DFT results

crystal, space group, case, functional, remark, result
hexagonal La2O3(0001) hydroxylated to 10.0 OH/nm², -, "reaction OH* + HCOOH → O2CH* + H2O (surface group's replacement), 1.20 nm² cell", ωB97M-V//r2SCAN+rVV10, not checked against measurements; the product isn't quite the equation's, "reaction energy (from the separated reactants to the separated products) -0.94 eV; reaction energy (from the separated reactants to the adsorbed products, before desorption) -1.21 eV; desorption energy of the gaseous product 0.26 eV"
wurtzite gallium nitride, "P63mc, #186", "As incorporated on the N sublattice complexed with Mn incorporated on the Ga sublattice (As_{N}–Mn_{Ga}), charge +2, spin 1, about C3v symmetry, nucleus: Ga with 3 N at 1.92 Å and 1 As at 2.32 Å, 3.8 Å from the atom with the most spin, mean of 3 alike", DFT-HSE06, -, quadrupole coupling eQVzz/h of ⁶⁹Ga 25.0 MHz; field-gradient asymmetry η 0.13; net spin on the atom (in its Voronoi cell) 0.000 electrons; net s spin on the atom (in its PAW sphere) 0.001 electrons; net p spin on the atom (in its PAW sphere) 0.002 electrons; net d spin on the atom (in its PAW sphere) -0.001 electrons